Simulation summary

[DFT (PBEsol)] cubic Cs2AgBiBr6 (CABB) [Fm-3m, No. 225]: volume = 35.0 A^3/atom